crystal; space group; system; theory; remark; result
amorphous Al2O3 surface with an OH density of 7.2 nm⁻²; -; "reaction O-H* + Mo(NtBu)2(NMe2)2 → O-Mo(NtBu)2(NMe2)* + HNMe2 (Mo(NtBu)2(NMe2)2 = bis(tert-butylimido)bis(dimethylamido)molybdenum) at a full inhibitor layer of acetylacetone (enol) (bound by Hacac + OH* → C5H7O2* + H2O; 3.6 per nm²), 1.11 nm² cell, gas at 10 Pa"; transition-state theory on HSE06-D3(BJ)//r²SCAN+rVV10; "not checked against measurements; a surface atom is drawn up, over an unknown barrier; an unconfirmed saddle; one patch of a glass that a learned potential made; the slab has a lower form; with estimated vibrations"; "decadic logarithm of the reverse reaction rate constant, k in s⁻¹, at 250 °C 9.4; base-10 logarithm of the reactive sticking coefficient, 250 °C -20.0"
wurtzite AlN; P63mc; vacancy of Al, charge 0, spin 3/2, about C3v symmetry, nucleus: Al with 4 N at 1.87 to 1.89 Å, 1.88 Å from the atom with the most spin, mean of 3 alike; DD-PBE0 on HSE06 geometries; the isotropic part lacks core polarization; "²⁷Al isotropic hyperfine coupling constant -7.26 MHz; axial hyperfine coupling constant b of ²⁷Al with A∥ = a + 2b 0.44 MHz"
Ce-doped polar orthorhombic ZrO2 (Pca2₁) with Ce on 3.12% of cation sites; -; stress-free, one quasi-random Zr31CeO64 cell, uniform polarization reversal through the tetragonal structure; r²SCAN+rVV10; -; "cell volume per cation at the saddle point 34.19 Å3; calculated bandgap energy (at the transition state) 2.62 eV"
gas-phase reaction HfCp2Cl2 + cyclo[NHSiH2NHSiH2] → Hf(NHSiH2NHSiH2Cl)Cp2Cl; -; "second reactant: a molecular model of a silazane ring of two Si; surface modeled: silicon nitride"; PW6B95-D3(BJ)//ωB97X-D3(BJ); "not checked against measurements; a structure keeps a stray imaginary mode"; activation enthalpy at 298 K relative to the separated reactants on the singlet surface 3.0 kJ mol⁻¹
layered hexagonal (held flat) AlN with Lu on 33.3% of the cation sites; -; clamped to the wurtzite phase's (0001) plane at +3% biaxial strain, one quasi-random Al32Lu16N48 cell; HSE06 on r²SCAN+rVV10 geometries; this method missed its lab check; calculated bandgap energy (counting any defect levels) 2.56 eV
gas-phase dissociation W(CO)4(SMe2) → W(CO)3(SMe2) + CO; -; -; r²SCAN-D4//ωB97X-D3(BJ); not checked against measurements; 0 K bond dissociation energy 2.17 eV
a-InGaZnO (In:Ga:Zn = 4:1:1); -; "O atom (bonded to 2 In and 1 Ga; 2.68 Å from the defect) at interstitial H (charge -1; as H on metal; nearest metals In at 1.9 Å, In at 2.0 Å, Ga at 2.8 Å, In at 3.0 Å and In at 3.1 Å)"; r2SCAN meta-GGA; "such values missed their lab check; a learned potential made the glass; usually not the lowest form at this charge"; "¹⁷O quadrupolar coupling constant C_Q 5.01 MHz; asymmetry parameter of the nuclear quadrupole interaction 0.64"
gas-phase reaction RuCpEt(CO)2 + H2O → RuCp(OH)(CO)2 + C2H6; -; -; ωB97M(2)//PBE0-D3(BJ); not checked against measurements; heat of reaction at 298 K (ΔH, negative if exothermic) 26.6 kJ mol⁻¹
OsO2Cl⁻ formation by electron attachment to gas-phase OsO2Cl2 with loss of a neutral chlorine atom; -; -; B2GP-PLYP-D3(BJ)//ωB97X-D3(BJ); not checked against measurements; 0 K thermochemical limit for the reaction -0.09 eV
CH3(ads) → CH2(ads) + H(ads) on the W(110) surface; -; -; harmonic transition-state theory on r²SCAN+rVV10//rev-vdW-DF2; the same calculation in rev-vdW-DF2 missed its lab check on barriers; "base-10 logarithm of the forward reaction rate constant in s⁻¹ at 200 °C 8.0; base-10 logarithm of the forward reaction rate constant in s⁻¹ at 300 °C 8.9; base-10 logarithm of the forward reaction rate constant in s⁻¹ at 400 °C 9.6; log10(k_rev/s⁻¹) at 300 °C, per site at unit coverages 3.4"
polar orthorhombic (Pca21) HfO2 with Al on 6.25% of the cation sites and compensating vacancies on 1.56% of the O sites; -; (111) film at -2% biaxial strain, one quasi-random Hf30Al2O63 cell, single domain, axis 1 the long one and 3 along the polarization as counted from fluorite; DFT-LDA; "not checked against measurements; the polar phase is strongly distorted"; "piezoelectric coefficient e33 -0.95 C/m²; piezoelectric coefficient e31 1.80 C/m²; piezoelectric coefficient e32 -1.75 C/m²; piezoelectric coefficient e15 0.32 C/m²; piezoelectric coefficient e24 3.63 C/m²"
gas-phase dissociative electron attachment e⁻ + Ta(NtBu)Br → Ta(NtBu) + Br⁻; -; -; B2GP-PLYP-D3(BJ)//ωB97X-D3(BJ); "not checked against measurements; a ground state's spin is unsure"; 0 K thermochemical limit for the reaction 0.68 eV